Relaxed structures from a DFT study of the reaction SiH2(NEt2)2 → SiH2(NEt2)* + NEt2* (dissociative adsorption) on bare TiN(100)

They can include metastable forms and reference structures, such as a clean host or a free molecule. Learned potentials proposed many of the starting structures, and made any amorphous part.

A slab (C8H22N54SiTi52), relaxed in r2SCAN+rVV10 with the first 52 atoms held:
137
Lattice="10.77 0 0 0 10.77 0 0 0 25" pbc="T T F"
N 0 0 6
Ti 2.071 0.414 6
N 4.142 0.828 6
Ti 6.214 1.243 6
N 8.285 1.657 6
Ti 10.356 2.071 6
N 1.657 2.485 6
Ti 3.728 2.9 6
N 5.799 3.314 6
Ti 7.87 3.728 6
N 9.942 4.142 6
Ti 1.243 4.557 6
N 3.314 4.971 6
Ti 5.385 5.385 6
N 7.456 5.799 6
Ti 9.527 6.214 6
N 0.828 6.628 6
Ti 2.9 7.042 6
N 4.971 7.456 6
Ti 7.042 7.87 6
N 9.113 8.285 6
Ti 0.414 8.699 6
N 2.485 9.113 6
Ti 4.557 9.527 6
N 6.628 9.942 6
Ti 8.699 10.356 6
Ti 0 0 8.112
N 2.071 0.414 8.112
Ti 4.142 0.828 8.112
N 6.214 1.243 8.112
Ti 8.285 1.657 8.112
N 10.356 2.071 8.112
Ti 1.657 2.485 8.112
N 3.728 2.9 8.112
Ti 5.799 3.314 8.112
N 7.87 3.728 8.112
Ti 9.942 4.142 8.112
N 1.243 4.557 8.112
Ti 3.314 4.971 8.112
N 5.385 5.385 8.112
Ti 7.456 5.799 8.112
N 9.527 6.214 8.112
Ti 0.828 6.628 8.112
N 2.9 7.042 8.112
Ti 4.971 7.456 8.112
N 7.042 7.87 8.112
Ti 9.113 8.285 8.112
N 0.414 8.699 8.112
Ti 2.485 9.113 8.112
N 4.557 9.527 8.112
Ti 6.628 9.942 8.112
N 8.699 10.356 8.112
N 10.767 -0.001 10.233
Ti 2.062 0.418 10.215
N 4.146 0.826 10.238
Ti 6.245 1.25 10.225
Ti 10.321 2.063 10.214
N 1.651 2.484 10.234
Ti 3.739 2.906 10.227
N 5.801 3.314 10.236
Ti 7.865 3.711 10.234
N 9.943 4.141 10.234
Ti 1.251 4.554 10.224
N 3.32 4.971 10.234
N 7.46 5.793 10.227
Ti 9.509 6.206 10.231
N 0.828 6.628 10.235
Ti 2.926 7.042 10.233
N 9.108 8.29 10.24
Ti 0.411 8.7 10.213
N 2.483 9.114 10.235
Ti 4.558 9.513 10.239
N 6.629 9.94 10.241
Ti 8.694 10.382 10.213
N 8.283 1.658 10.258
Ti 5.396 5.392 10.278
N 4.973 7.457 10.254
Ti 7.025 7.858 10.251
Ti 4.115 0.804 12.226
Ti 1.665 2.466 12.223
Ti 5.816 3.187 12.228
Ti 9.966 4.131 12.228
Ti 3.204 4.944 12.224
Ti 7.58 5.827 12.249
Ti 0.805 6.639 12.223
Ti 9.126 8.296 12.226
Ti 2.452 9.122 12.226
Ti 6.647 9.964 12.232
Ti 10.766 10.769 12.227
N 10.369 2.07 12.339
N 7.874 3.733 12.339
Ti 4.927 7.584 12.32
N 2.06 0.415 12.389
N 6.216 1.228 12.377
N 3.729 2.894 12.397
N 1.24 4.549 12.403
N 9.55 6.22 12.4
N 2.885 7.042 12.366
N 7.044 7.878 12.395
N 0.41 8.704 12.39
N 4.542 9.546 12.413
N 8.705 10.345 12.358
Ti 8.325 1.658 12.566
N 5.371 5.357 12.55
Si 5.725 5.553 14.206
H 7.224 5.765 14.393
N 8.394 1.75 14.53
H 9.5 3.524 14.62
H 3.119 6.063 14.747
N 4.974 7.03 14.787
H 7.211 0.074 14.866
H 0.353 1.639 14.903
H 5.648 1.956 15.035
H 5.34 4.379 15.033
H 6.739 8.099 15.036
H 4.895 9.786 15.046
C 9.251 2.659 15.257
H 3.041 7.713 15.274
C 7.539 0.975 15.403
C 3.635 6.799 15.376
C 5.827 7.917 15.611
C 10.547 2.018 15.751
C 6.312 1.752 15.88
C 5.164 9.237 15.952
H 8.719 3.098 16.117
H 8.101 0.607 16.278
H 0.394 2.738 16.296
H 6.61 2.71 16.312
H 10.336 1.179 16.417
H 6.128 7.411 16.538
H 5.861 9.84 16.531
H 5.743 1.21 16.639
H 4.263 9.108 16.554
C 3.635 6.315 16.818
H 4.206 5.391 16.927
H 2.609 6.113 17.132
H 4.051 7.054 17.503
